Computed values

AgAuGeTe₄Zn in P2, No. 3, 2/2 superlattice / DFT-HSE06 / computed VBM–CBM gap 0.39 eV